Simulation summary

Lu2CoAl3 (P6_3/mmc), (0001)-oriented surface, terminated by a half-occupied layer of Lu over Co and, on the other side, terminated by a half-occupied layer of Lu over 3 Al; r2SCAN meta-GGA; average surface formation energy 1.90 J m-2; tensile surface stress averaged over both faces and all in-plane directions 1.4 N/m
Zn4TeSe3 (R3m), F replacing Se, at (0, 0, 0.56), Wyckoff 3a; r2SCAN+rVV10 with HSE06 band edges; (+1/−1) thermodynamic transition level above the valence band edge 1.01 eV; (+1/−1) thermodynamic transition level below the conduction band edge 0.51 eV